Computed values

vacancy-compensated La-doped Pca2₁ Hf0.5Zr0.5O2, La on 6.25% of cation sites and vacancies on 1.56% of O sites, (001) layer under equibiaxial strain of -1%, one Hf15Zr15La2O63 special quasi-random cell, domain-wall-free polarization reversal through the tetragonal phase by HSE06 on r²SCAN+rVV10 geometries (remark: not checked against measurements; the tetragonal structure is distorted) => ΔE_sw (switching barrier) 55.2 meV per formula unit
ordered Hf0.5Zr0.5O2 in Pc, Sb incorporated on the Hf sublattice (Sb_Hf), polar orthorhombic phase, Hf and Zr in alternate (001) planes, charge +1, atom: O with 1 Sb at 1.96 Å, 1 Hf at 2.22 Å and 1 Zr at 2.27 Å, 2.0 Å from the defect by PBEsol ΔSCF on r²SCAN geometries (remark: such values missed their lab check) => oxygen 1s core-electron binding energy minus its value at the same site in the defect-free lattice 0.67 eV, O 1s XPS chemical shift vs. the mean of all oxygen sites in the defect-free crystal 0.44 eV
dissociative (e,2e) reaction of gas-phase TaF2(OH) leading to neutral TaF(OH) and the F⁺ ion by ωB97M-V//ωB97X-D3(BJ) (remark: not checked against measurements; a ground state's spin is unsure) => thermochemical onset at 0 K 24.20 eV
oxygen substituting for nitrogen at the 180-degree domain wall on (11-20) in wurtzite AlN, armchair IDB, q = +1, 1 defect per 107 Å² of wall, rigid planar wall motion by HSE06 on r²SCAN+rVV10 geometries (remark: not checked against measurements) => intrinsic domain-wall motion barrier (no defect) for the same wall area 2.017 eV
Cu in Fm-3m, kink in the [011]-oriented step on the (100) surface, non-reconstructed (29 -5 3) vicinal model, 10.1 Å between kinks, 9.1 Å terraces by LDA on rescaled PBEsol geometries (remark: the same calculation in r2SCAN+rVV10 missed its lab check; not converged with the slab's thickness or the k-mesh) => kink energy 153 meV, average distance between independent, thermally generated kinks as estimated at 25 °C 48 nm, average distance between independent, thermally generated kinks as estimated at 200 °C 5.6 nm, average distance between independent, thermally generated kinks as estimated at 400 °C 2.0 nm
amorphous indium gallium oxide with an atomic In:Ga ratio of 3:1, O atom (bonded to 2 In and 1 Ga; 3.97 Å from the defect) at an O vacancy (charge 0; the missing O was bonded to 3 In; nearest metals In at 1.7 Å, In at 2.0 Å, In at 2.1 Å, In at 3.7 Å and In at 3.7 Å) by LAK on r²SCAN geometries (remark: such values missed their lab check; a learned potential made the glass; the structure isn't a minimum in HSE06; it may ionize in a larger cell) => NQCC C_Q for ¹⁷O 5.53 MHz
F atom loss from gaseous SiF3O to form SiOF2 by PBE0-D3(BJ)//ωB97X-D3(BJ) (remark: not checked against measurements) => BDE(0 K) 4.19 eV
first transition state in the aqueous cleavage of the In-O bond of In(OH)2(H2O)-OZn(OH)(H2O)2 (a cluster model of an oxide of In, Ga, Zn or Sn, such as IGZO or ITO) by HF, 3 further explicit waters, etchant at 1 mol/L, a path on which the metal first binds the new group; at this point: In-F forms by ωB97M-V/SMD//B3LYP-D4 => In–O(leaving group) Wiberg bond index 0.39, q_IAO(central In) 1.59 e, intrinsic atomic orbital (IAO) charge of the departing oxygen -0.98 e, In-F Wiberg bond order (forming bond) 0.10
organosilica glass (SiCOH) with Si:CH3 = 3:2 (model composition Si27C18O45H54), one CO2 molecule, site of lowest insertion energy in one supercell, nearest atom of the unperturbed glass 2.54 Å from its center, tightest contact O–H 2.63 Å by r²SCAN+rVV10 (remark: not checked against measurements; the glass is a bond-switching model) => insertion energy (from the gas phase, negative when bound) -0.48 eV, change in zero-point energy on dissolution 0.02 eV
amorphous AlOF, reaction Al* + 3 F* + HNMe2(g) → Al vacancy + AlF2(NMe2)(g) + HF(g) at a top Al atom (originally bonded to 4 F and 2 O), in a rebuilt form of the surface, 1.39 nm² cell by RPBE//r²SCAN+rVV10 (remark: r2SCAN+rVV10 missed its lab check on which materials etch; one site of one small amorphous model) => energy change of the overall reaction per etched atom 3.96 eV
TiN(111), with a full layer of O in the places of the next N, and H on one O in three, carrying the product of O-H* + MoO2Cl2 → O-MoO2Cl* + HCl, H2 adsorbed, 0.93 nm² of surface per supercell by RPBE//r²SCAN+rVV10 (remark: not checked against measurements; includes a surface proton's move) => molecular ΔE_ads (negative for binding) 0.35 eV
gas-phase dissociative ionization e⁻ + B(vinyl) → B⁺ + C2H3 + 2 e⁻ by B2GP-PLYP-D3(BJ)//ωB97X-D3(BJ) (remark: not checked against measurements) => thermochemical onset at 0 K 12.67 eV
layered hexagonal phase of GaN with a neodymium cation fraction of 4.17%, constrained to stay flat, cell and ions relaxed to zero stress, single Ga46Nd2N48 SQS cell by GGA-PBEsol (remark: not checked against measurements) => a-axis length 3.344 angstrom, unit-cell parameter c 4.742 angstrom
H-containing amorphous SiOCN (11 at.% H, simulated as Si40O40N18C10H14), one CO2 molecule, static geometry at the minimum-energy site of one simulation cell, centre 2.85 Å from the closest atom of the guest-free glass, closest contact O···H = 2.18 Å by r²SCAN+rVV10 (remark: the glass is a bond-switching model; for the intact gas, which may also react with the glass) => 7th highest harmonic frequency of the guest (host atoms fixed) 90 1/cm, 8th highest harmonic frequency of the guest (host atoms fixed) 80 1/cm, 9th highest harmonic frequency of the guest (host atoms fixed) 50 1/cm
W (110), bare, reaction C2H5S* → C2H4 + SH* at a full inhibitor layer of ethanethiol (bound by EtSH → C2H5S* + ½ H2; 6.1 per nm²), 1.48 nm² of surface per supercell by r²SCAN+rVV10 => product-state length of the newly formed H–S bond 1.37 angstrom
gaseous Sn(NMe2), name: (dimethylamido)tin by ωB97M-V without VV10//ωB97X-D3(BJ) (remark: not checked against measurements) => mean static electronic polarizability volume α′ 13.1 Å^3
polar orthorhombic HfO2 (space group Pca2₁), pinned to the (101) surface mesh of the polar phase at +2% biaxial strain, own lowest-energy film orientation by HSE06 on r²SCAN+rVV10 geometries (remark: not checked against measurements) => E_HOMO − E_HOMO(polar Pca2_1 film), anion-aligned 0.00 eV, CBM position referenced to the CBM of the polar Pca21 film, using anion alignment 0.00 eV
hydroxylated α-cristobalite SiO2(101) with 4.9 single silanols per nm², reaction O-AlMe2* + H2O → O-AlMe(OH)* + CH4 (co-reactant's ligand exchange; following O-H* + AlMe3 → O-AlMe2* + CH4; the grafted Al is bonded to one O and one OH of the surface), slab model with a 1.63 nm² lateral cell by HSE06-D3(BJ)//r²SCAN+rVV10 (remark: not checked against measurements) => pre-reaction adsorption energy, negative when bound -0.95 eV, reaction energy with both reactants and products at infinite separation -1.43 eV, reaction energy ΔE, separated reactants → separated products, at the most favorable site found -1.78 eV, ΔE_rxn from the separated reactants to the adsorbed products, prior to desorption -1.15 eV
Rh_Ni in a-Ni55W45, averaged over sites by RPBE on r²SCAN geometries (remark: not checked against measurements; a learned potential made the glass; some hops end in hardly any well; sites were chosen for an easy hop of the host's atom) => barrier to jump into a neighbouring Ni vacancy 0.70 eV
Si(100)-p(2×2) (clean, buckled dimers), surface Si atom (bonded to 3 Si, and to C of the adsorbate; 0.5 Å below the adsorbate-free surface's top heavy atom) beside reacted CF3COOH (split into C2F3O2 (on Si) and H (on Si)), at a coverage of 0.85/nm² by r²SCAN on r²SCAN+rVV10 geometries (remark: other products may be lower) => initial-state Bader charge of Si (no core hole) 0.34 e, Bader charge on Si in the core-hole state, including the charge of the hole -0.93 e
an isolated pair of neutral Sn and Sb atoms, lowest electronic state found, relative to the separate atoms by scalar-relativistic LDA (remark: not checked against measurements) => interatomic potential energy U(r) at r = 2.4 Å -3.202 eV
surface step AlCl* + H* → Al* + HCl* on the Al/Rh-terminated RhAl(110) surface by optB88-vdW//rev-vdW-DF2 (remark: the same calculation in rev-vdW-DF2 missed its lab check; no saddle, and the path may rise further; the top lies below the separated reactants or products) => peak energy of the proposed reaction pathway with respect to the separately adsorbed reactants 2.17 eV
the gas-phase dissociation ScH3⁺ (rearranged) → ScH2 + H⁺ by ωB97M-V//ωB97X-D3(BJ) (remark: not checked against measurements) => energy of dissociation at 0 K 9.19 eV
δ′-Al3Li by LAK (remark: not checked against measurements) => total Fermi surface area, summed over both spins 36.7 Å⁻², average Fermi velocity 13.2 ×10⁵ m/s, DOS at E_F 0.288 states/(eV atom)